DFT results

formula; space group; case; functional; remark; result; experiment
Cd2STe; R3m; (11-20) surface, 6.7 Å film; DFT (PBEsol); -; E_vac − E_VBM 5.58 eV; -
Si9Ge3N16; P1; O substituting for N (site 3 of 16), 1 in 16; DFT (PBE); doubtful: it includes the strain energy of another functional's geometry; ΔE_sub 0.77 eV; -
B33 ZrNi; Cmcm; (001) surface, 10.2 Å film; DFT-LDA; -; work function 4.16 eV; -
orthorhombic CoWMo₂Si₈; Immm, #71; -; DFT-LDA; doubtful: it includes the strain energy of another functional's geometry; ΔH_mix relative to WMoSi₄ (Cmmm) and CoMoSi₄ (Cmmm) -18.45 meV/atom; -
orthorhombic CsAuO(100) surface; Cmcm, #63; 11.6 Å slab; DFT (PBE); -; electron affinity 1.60 eV; -
monoclinic Al₃GaPBi₂Sb; Cm, #8; -; PBEsol+D3; -; hole effective mass (harmonic mean over directions) 0.070 m0; -
tetragonal NbP; I4₁md, #109; Se-for-P substitution (Se(P)), 5.56% Se doping; SCAN; -; calculated highest occupied to lowest unoccupied eigenvalue gap 0.000 eV; -
Pd4GeSi3; R3; As substituting for Ge, 1 in 4; DFT (PBE); -; ΔE_sub 0.34 eV; -
rhombohedral Zr₄CN₃(112̄0) surface; R3̄m, #166; 4.9 Å slab; DFT (PBE); -; work function 3.10 eV; -
RhF3; R-3c; (11-20) surface, 12.2 Å film; PET-MAD-S 1.6 (machine-learned potential); -; surface energy σ 1.37 J m-2; -
zinc-blende GaSb(110) surface; -; 10.7 Å slab; HSE06 hybrid DFT; -; E_vac − E_VBM 4.86 eV; ionisation energy 4.76 eV (single crystal, (110) face, photoelectric threshold)
monoclinic Hf₂ZrS₃Se₃; Cm, #8; sheet, 2 monolayers; vdW-DF-C09; doubtful; E_vac − E_VBM 5.72 eV; -